Simulation summary

r2SCAN+rVV10 run on Ta5Ge3B (P63/mcm), (11-20) surface finished: surface energy σ = 2.35 J/m2
r²SCAN run on KGdMo2O8 (P-1), (01-2) surface finished: surface energy σ = 0.43 J/m2
RPBE run on (112̄6)-oriented AsBiPbZn surface (R3m, #160) (remark: perhaps lowered by a distortion) finished: surface energy σ = 0.13 J/m2
RPBE run on (100)-oriented CuSb₃Sn₂ surface (Cc, #9) finished: surface energy σ = 0.33 J/m2
r2SCAN+rVV10 run on (010)-oriented monoclinic Cu₂S₃Si surface finished: surface energy σ = 0.67 J/m2
r²SCAN run on RbNa3Li12Si4O16 (I4/m), (001) surface, another cut (remark: may be polar) finished: surface energy σ = 2.08 J/m2
r²SCAN run on (010)-oriented C₃N₄Ti₈ surface (C2/m, #12) finished: surface energy σ = 1.71 J/m2
r²SCAN run on (101)-oriented ordered Hf₀.₅Ti₁.₅Si surface (Fmm2, #42) finished: surface energy σ = 2.34 J/m2
r²SCAN run on HgCd3O4 (Pmn21), (010) surface finished: surface energy σ = 0.74 J/m2
r²SCAN run on (0001)-oriented C₂MgZr₃ surface (P6₃/mmc, #194) finished: surface energy σ = 1.21 J/m2
r²SCAN run on (101)-oriented FeB-type LaSi surface finished: surface energy σ = 1.05 J/m2
r²SCAN run on (202̄3)-oriented PdSiTh surface (P6₃mc, #186) finished: surface energy σ = 1.52 J/m2
r²SCAN run on Pr3BiO4Br4 (P4mm), (110) surface finished: surface energy σ = 0.91 J/m2
r²SCAN run on (110)-oriented chalcopyrite AlCuSe₂ surface finished: surface energy σ = 0.47 J/m2
r2SCAN+rVV10 run on Hg3BeTe4 (P-43m), (331) surface finished: surface energy σ = 0.38 J/m2
r2SCAN+rVV10 run on (110)-oriented chalcopyrite AgGaTe₂ surface finished: surface energy σ = 0.40 J/m2